Computed values

Within r²SCAN, a Ga atom (bonded to 5 O; 2.10 Å from the defect) at an O vacancy (charge +2; the missing O was bonded to 3 In and 1 Ga; nearest metals Ga at 2.1 Å, In at 2.3 Å, In at 2.4 Å, In at 2.5 Å and Zn at 3.1 Å) in InGaZnO$_{4}$ in the amorphous phase (remark: not checked against measurements; a learned potential made the glass; includes a lasting rearrangement of the glass; without the cell's charged background, about 0.2 eV higher per unit of positive charge; with the core hole its sign may differ) is found to have an initial-state Ga 1s binding energy relative to the average for gallium in the defect-free film of 0.23 eV and a ΔE$_{B}$(Ga 1s, initial state) with respect to the same site in the defect-free cell of 0.35 eV.

A Ga atom (neighbours O at 1.83, 1.87 and 1.91 Å; H at 1.54 Å; nearest metal Ga at 3.10 Å; 1.54 Å from the defect) at interstitial H (charge -1; as H on metal; nearest metals Ga at 1.5 Å, Ga at 1.9 Å, Ga at 2.9 Å, Ga at 3.2 Å and Ga at 3.3 Å) in Ga$_{2}$O$_{3}$ in the amorphous phase was studied in r²SCAN (remark: not checked against measurements; a learned potential made the glass; usually not the lowest form at this charge; without the cell's charged background, about 0.2 eV higher per unit of positive charge; with the core hole its sign may differ), where its initial-state Ga 1s binding energy relative to the average for gallium in the defect-free film equals -0.01 eV and its ΔE$_{B}$(Ga 1s, initial state) with respect to the same site in the defect-free cell equals -0.11 eV.

A Ga atom (bonded to 4 O; 2.94 Å from the defect) at interstitial H (charge -1; as a hydroxyl; nearest metals Ga at 2.4 Å, In at 2.5 Å, In at 2.8 Å, Ga at 2.9 Å and Ga at 3.0 Å) in a-InGaO (In:Ga = 1:2) was studied in r²SCAN (remark: not checked against measurements; a learned potential made the glass; it may ionize in a larger cell; metals trap two of the electrons, and in HSE06 such forms are almost never as stable as charge +1; without the cell's charged background, about 0.2 eV higher per unit of positive charge; with the core hole its sign may differ), where its initial-state Ga 1s binding energy relative to the average for gallium in the defect-free film equals -0.05 eV and its ΔE$_{B}$(Ga 1s, initial state) with respect to the same site in the defect-free cell equals -0.09 eV.

Within r²SCAN, a Ga atom (bonded to 4 O; to 5 O without the defect; 2.36 Å from the defect) at an O vacancy holding one H (charge +1; as H on metal; the missing O was bonded to 2 In and 2 Ga; nearest metals In at 2.2 Å, Ga at 2.4 Å, Ga at 2.4 Å, In at 2.8 Å and Ga at 3.4 Å) in a-InGaO (In:Ga = 1:1) (remark: not checked against measurements; a learned potential made the glass; without the cell's charged background, about 0.2 eV higher per unit of positive charge; with the core hole its sign may differ) is found to have an initial-state Ga 1s binding energy relative to the average for gallium in the defect-free film of 0.14 eV and a ΔE$_{B}$(Ga 1s, initial state) with respect to the same site in the defect-free cell of 0.00 eV.

Within r²SCAN, a Ga atom (bonded to 4 O; 3.50 Å from the defect) at an O vacancy holding one H (charge -1; as H on metal; the missing O was bonded to 1 Ga and 3 Zn; nearest metals Ga at 1.5 Å, Zn at 1.7 Å, Zn at 1.8 Å, Zn at 2.0 Å and Ga at 3.3 Å) in amorphous Ga-Zn oxide (Ga:Zn = 1:1) (remark: not checked against measurements; a learned potential made the glass; metals trap two of the electrons, and in HSE06 such forms are almost never as stable as charge +1; without the cell's charged background, about 0.2 eV higher per unit of positive charge; with the core hole its sign may differ) is found to have an initial-state Ga 1s binding energy relative to the average for gallium in the defect-free film of 0.30 eV and a ΔE$_{B}$(Ga 1s, initial state) with respect to the same site in the defect-free cell of 0.17 eV.

Within r²SCAN, a Ga atom (bonded to 5 O; to 4 O without the defect; 3.07 Å from the defect) at an O vacancy holding one H (charge +1; as H on metal; the missing O was bonded to 2 Ga and 1 Zn; nearest metals Ga at 1.8 Å, Zn at 2.0 Å, Ga at 2.5 Å, Zn at 3.1 Å and Ga at 3.3 Å) in a-GaZnO (Ga:Zn = 2:1) (remark: not checked against measurements; a learned potential made the glass; without the cell's charged background, about 0.2 eV higher per unit of positive charge; with the core hole its sign may differ) is found to have an initial-state Ga 1s binding energy relative to the average for gallium in the defect-free film of 0.28 eV and a ΔE$_{B}$(Ga 1s, initial state) with respect to the same site in the defect-free cell of -0.09 eV.

A Ga atom (bonded to 4 O; 3.96 Å from the defect) at an O vacancy holding one H (charge -1; as H on metal; the missing O was bonded to 1 In, 1 Ga and 1 Zn; nearest metals Zn at 1.8 Å, In at 2.3 Å, Ga at 2.8 Å, Zn at 3.2 Å and Ga at 3.5 Å) in amorphous indium gallium zinc oxide with an atomic ratio of In:Ga:Zn = 1:3:2 was studied in r²SCAN (remark: not checked against measurements; a learned potential made the glass; metals trap two of the electrons, and in HSE06 such forms are almost never as stable as charge +1; includes a lasting rearrangement of the glass; without the cell's charged background, about 0.2 eV higher per unit of positive charge; with the core hole its sign may differ), where its initial-state Ga 1s binding energy relative to the average for gallium in the defect-free film equals 0.08 eV and its ΔE$_{B}$(Ga 1s, initial state) with respect to the same site in the defect-free cell equals -0.05 eV.

Within r²SCAN, a Ga atom (bonded to 4 O; 3.02 Å from the defect) at an O vacancy (charge 0; the missing O was bonded to 3 In; nearest metals In at 1.6 Å, In at 2.0 Å, In at 2.2 Å, Ga at 3.0 Å and Zn at 3.2 Å) in amorphous In-Ga-Zn oxide (In:Ga:Zn = 4:2:3) (remark: not checked against measurements; a learned potential made the glass; with the core hole its sign may differ) is found to have an initial-state Ga 1s binding energy relative to the average for gallium in the defect-free film of -0.39 eV and a ΔE$_{B}$(Ga 1s, initial state) with respect to the same site in the defect-free cell of 0.14 eV.